| formula | symmetry | functional | K$_0$ [GPa] |
|---|---|---|---|
| Ho$_2$O$_4$Sr | Pnma, No. 62 | r2SCAN+rVV10 | 129 |